DFT results

PBE run on BiSb (Fm-3m) finished: formation energy = 0.0 eV per atom
PBEsol run on LiVF3 (R-3, no. 148) finished: formation energy = -2.6 eV per atom
rev-vdW-DF2 run on SnMgS2 (P-6m2, no. 187) finished: formation energy = -0.8 eV per atom
MACE-MPA-0 (machine-learned potential) run on Ga2Al2AsSb3 (R3m, no. 160) finished: formation energy = -0.2 eV per atom
rev-vdW-DF2 run on AlBP2 (Pmma) finished: formation energy = 0.1 eV per atom
rev-vdW-DF2 run on LiFeH4 (Cmmm) finished: formation energy = 0.1 eV per atom
PBEsol run on RbK5Cl6 (C2/m, no. 12) finished: formation energy = -2.0 eV per atom
r2SCAN run on Ga5BN4As2 (P3m1, no. 156) finished: formation energy = -0.3 eV per atom
LDA run on ZnAl (Pm-3m, no. 221) finished: formation energy = 0.1 eV per atom
LDA run on NaYNi4Si2 (P-6m2, no. 187) (remark: doubtful: it includes the strain energy of another functional's geometry) finished: formation energy = -0.5 eV per atom
PBE run on CO2 (P6422, no. 181) finished: formation energy = -0.5 eV per atom
r2SCAN+D3(BJ) run on AlB5N6 (Amm2, no. 38) (remark: doubtful: it includes the strain energy of another functional's geometry) finished: formation energy = -1.2 eV per atom
PBE run on MnFeNi2 (P4mm) finished: formation energy = 0.0 eV per atom
PBEsol run on SnGe2 (P-3m1, no. 164) finished: formation energy = 0.0 eV per atom
PBE run on GeSi5C5Sn (P3m1, no. 156) (remark: doubtful: it includes the strain energy of another functional's geometry) finished: formation energy = -0.1 eV per atom
r2SCAN run on InAlO3 (R-3c, no. 167) (remark: doubtful: it includes the strain energy of another functional's geometry) finished: formation energy = -2.5 eV per atom
PBE run on Li3As (P63/mmc, no. 194) finished: formation energy = -0.7 eV per atom; vs observed: formation enthalpy = -340 kJ/mol
PBEsol run on Ni4MnGe3 (I4/mmm, no. 139) (remark: doubtful: it includes the strain energy of another functional's geometry) finished: formation energy = -0.1 eV per atom
PET-OMAD-S (machine-learned potential) run on MoTi3Si2Ge2 (Pmm2) finished: formation energy = -0.5 eV per atom
TPSS run on TeCrO6 (Amm2, no. 38) (remark: doubtful: it includes the strain energy of another functional's geometry) finished: formation energy = -1.0 eV per atom
PET-OMat-S (machine-learned potential) run on ZrSi2N4 (I-42d, no. 122) finished: formation energy = -1.2 eV per atom
PBEsol run on paraelectric LiNbO3 (R-3c, no. 167) finished: formation energy = -2.7 eV per atom; vs observed: LiNbO3 (R3c): formation enthalpy = -1338 kJ/mol
PET-OMat-S (machine-learned potential) run on B2NP (P3m1) finished: formation energy = -0.3 eV per atom
PBE run on Hf2Pd (I4/mmm, no. 139) finished: formation energy = -0.5 eV per atom
PBE run on Cd5Be3Te8 (Cm) finished: formation energy = -0.4 eV per atom
PBE+U run on K3NaMnO4 (C2/c) finished: formation energy = -1.6 eV per atom
PBEsol run on Cd3ZnSe3Te (P3m1, no. 156) finished: formation energy = -0.5 eV per atom
PET-OMat-S (machine-learned potential) run on ZrTi5N6 (C2/m, no. 12) finished: formation energy = -1.8 eV per atom
r2SCAN run on LaLuY2O6 (Pm, no. 6) finished: formation energy = -3.8 eV per atom
revPBE+D3(BJ) run on Lu4O3S3 (Cm, no. 8) (remark: doubtful: it includes the strain energy of another functional's geometry) finished: formation energy = -2.7 eV per atom
PBE run on antiperovskite ZnCNi3 finished: formation energy = -0.1 eV per atom
r2SCAN run on Zn3InAlO6 (R3m) (remark: doubtful: it includes the strain energy of another functional's geometry) finished: formation energy = -2.1 eV per atom